First-principles data

FePtNi2(11-20) slab (#187), 5.3-Å-thick slab by EAM (force field) -> surface energy 2.24 J/m2
In5NP2As2 (#8), neutral indium vacancy defect (Vac_In) (site 2 of 5), 30-site supercell by DFT-r2SCAN (remark: doubtful: the moment doesn't fit the electron count, so bands are partly filled on this k-mesh) -> net spin moment of the cell 2.111 μB, largest spin moment on one atom 0.687 μB
SnPtSSe3 (#12), isolated sheet, 1-layer by DFT-PBE (remark: doubtful) -> electron affinity 4.58 eV
NbPS(001) slab (#71), 5.9-Å-thick slab by DFT-PBEsol -> density of states within about 0.2 eV of the Fermi level 0.490 states/eV per atom
zinc-blende InAs (F-43m), neutral As vacancy, 32-atom cell, In-rich by DFT-PBEsol -> formation energy 2.20 eV
t-ZrO2(100) slab, 9.0-Å-thick slab by DFT (LDA) -> electron affinity 2.48 eV [experiment: ZrO2 (phase not stated): electron affinity = 2.4 eV]
orthorhombic Ag2SO4 (Fddd), (001) surface, 15.3 Å film by DFT-PBE -> mean distance to the nearest neighbour 1.723 Å, distance between the film's outermost nuclei 14.34 Å, shortest distance between two atoms 1.487 Å
Mo3B2(100) slab (#127), 6.0-Å-thick slab by DFT-PBE -> surface energy 3.05 J/m2